RPBE//rev-vdW-DF2 run on SiI4 adsorbed on the Si-terminated TiSi(210) surface (b < c < a) (remark: the same calculation in rev-vdW-DF2 missed its lab check; an adsorbate has partly split; some starts fell apart, so it may be short-lived) finished: adsorption energy (negative if bound) = -0.80 eV, formation energy (against HI(g), SiH4(g) and H2(g)) = -3.12 eV
LDA run on Sc-substituted m-phase Hf0.5Zr0.5O2 (P21/c) with a Sc cation fraction of 6.25% and a compensating O-vacancy fraction of 1.56%, epitaxially strained to the (111) plane of the polar phase at +1% biaxial strain, in its own lowest-energy orientation, single Hf15Zr15Sc2O63 SQS (remark: not checked against measurements) finished: mean static permittivity (at fixed strain) = 19.3, static permittivity normal to the film (at fixed strain, with its long axis at about 55° to the film's normal, its twofold axis at about 55° to the film's normal and the normal within its obtuse angle) = 19.9, mean optical permittivity = 5.29, lowest principal static permittivity (at fixed strain) = 17.2, middle principal static permittivity (at fixed strain) = 19.9, highest principal static permittivity (at fixed strain) = 20.8
r2SCAN-D4//ωB97X-D3(BJ) run on gas-phase dissociation TaMe → Ta + CH3 (remark: not checked against measurements; an atom's spin-orbit lowering may be too small) finished: bond dissociation energy at 0 K = 2.49 eV
transition-state theory on rev-vdW-DF2//r2SCAN+rVV10 run on Si(100)-(2×1), with one F on each dimer atom, etch step (*Si)CF3 + HF(g) → *SiF + CHF3(g) (HF breaking the last C-Si back bond; once the site has reacted with 2 F2; C in place of the reacting Si atom), 1.18 nm² cell (remark: r2SCAN+rVV10 missed its lab check on barriers) finished: log10 of the rate of crossing the barrier in s⁻¹ (from the gas at 1 Torr, per free site, 25 °C) = -20.6, log10 of the rate of crossing the barrier in s⁻¹ (from the gas at 1 Torr, per free site, 250 °C) = -10.3, log10 of the rate of crossing the barrier in s⁻¹ (from the gas at 1 Torr, per free site, 600 °C) = -4.8, log10 of the rate constant of crossing the barrier in s⁻¹ (from the adsorbed state, 25 °C) = -15.4, log10 of the rate constant of crossing the barrier in s⁻¹ (from the adsorbed state, 250 °C) = -3.3, log10 of the rate constant of crossing the barrier in s⁻¹ (from the adsorbed state, 600 °C) = 3.0
PBEsol ΔSCF on r2SCAN+rVV10 geometries run on gaseous tricarbonyl(2,3-dimethylbutadiene)ruthenium (Ru(dmbd)(CO)3), C atom (bonded to 2 H, C and Ru; one of 2 alike), isolated molecule (remark: its lab check passed, but lacked some of these elements) finished: core-level C 1s binding energy (from the vacuum level, calibrated to one measured line) = 289.96 eV, core-level C 1s binding-energy shift (relative to C bonded to 4 H in gaseous CH4) = -0.88 eV
ωB97M-V//ωB97X-D3(BJ) run on reaction Pt(CO)2(PH3)⁺(g) → Pt(CO)2⁺(g) + PH3(g) (remark: not checked against measurements) finished: dissociation energy at 0 K = 1.97 eV
rev-vdW-DF2//r2SCAN+rVV10 run on bare Mo(110), reaction Mo(NtBu)2(NMe2)2 → Mo(NtBu)2(NMe2)* + NMe2* (Mo(NtBu)2(NMe2)2 = bis(tert-butylimido)bis(dimethylamido)molybdenum) at a full inhibitor layer of 3-hexyne (bound by hexyne → C6H9* + ½ H2; 3.3 per nm²), 1.54 nm² cell (remark: not checked against measurements; from a constrained structure, not a true saddle) finished: transition-state energy (relative to the separated reactants) = 3.39 eV, shift of the transition-state energy by the inhibitor (inhibited less uninhibited surface, each at its best site) = 7.40 eV
ωB97X-D3(BJ) run on gaseous RuF(OH)⁻, quartet, anion of: fluoro(hydroxo)ruthenium finished: Ru-F distance = 1.960 Å, Ru-O distance = 1.966 Å, F-Ru-O angle = 179 degrees